First-principles data

- Cu2Se3SnTeZn (Cm, #8), +2.4% biaxial strain in the (001) plane, other dimensions held: PET-MAD-S 1.6 (machine-learned potential) lowest optical-branch frequency at the BZ center (negative for an imaginary mode) 62.58 1/cm